{"compound": "AuIn2", "space_group": "Fm-3m, No. 225", "system": "lithium replacing gold, 1-in-8 replacement", "method": "DFT (PBEsol)", "electronic density of states near the Fermi level (within about 0.4 eV) [states/eV per atom]": 0.326}
{"compound": "MgZnS2", "space_group": "P3m1, No. 156", "method": "HSE06 hybrid DFT", "volume per atom [Å3/atom]": 21.3}
{"compound": "Hf4PtS10", "space_group": "C2/m, No. 12", "method": "r²SCAN+D3(BJ)", "remark": "doubtful", "effective mass of electrons [m₀]": 0.95}
{"compound": "TiZn3(0001) slab", "space_group": "P63/mmc, No. 194", "system": "10.7-Å-thick slab", "method": "MS0", "work function φ [eV]": 3.99}
{"compound": "Ag2CuTaTe4", "space_group": "P-42m", "system": "Zn substituting for Cu, 1 in 4", "method": "HSE06 hybrid DFT", "calculated max. energy gap near E_F [eV]": 0.972, "calculated HOMO-LUMO energy gap ΔE_HL [eV]": 0.470, "total magnetization of the cell [μB]": 1, "largest single-site spin moment (m_max) [μB]": 0.371}
{"compound": "Ca5Bi3O", "space_group": "Fmmm, No. 69", "system": "arsenic replacing bismuth (9-fold site), 1-in-12 replacement", "method": "DFT (PBEsol)", "electronic density of states near the Fermi level (within about 0.4 eV) [states/eV per atom]": 0.233}
{"compound": "Nb3CN2", "space_group": "P21", "method": "vdW-DF-cx", "electronic density of states near the Fermi level (within about 0.4 eV) [states/eV per atom]": 0.352}
{"compound": "Mn5Ge3", "space_group": "Im-3m", "method": "DFT (PBEsol)", "E_form [eV atom⁻¹]": -0.08}